DFT results

H₂ on the clean bixbyite In₂O₃(111) surface, associative (non-dissociative) adsorption at 0.56 nm⁻² by RPBE-D3//r²SCAN+rVV10 => adsorption energy (negative if bound) -0.12 eV
C₆H₆(a) + O(a) → cyclo[CCHCHCHCHCH](a) + OH(a) step on the Mo(110) slab by harmonic transition-state theory on optB88-vdW//rev-vdW-DF2 (remark: the same calculation in rev-vdW-DF2 missed its lab check on barriers) => log10 of the forward rate constant in s⁻¹ (200 °C, per site at unit coverages) -2.8, log10 of the forward rate constant in s⁻¹ (300 °C, per site at unit coverages) -0.1, log10 of the forward rate constant in s⁻¹ (400 °C, per site at unit coverages) 1.9, log10 of the backward rate constant in s⁻¹ (300 °C, per site at unit coverages) 11.6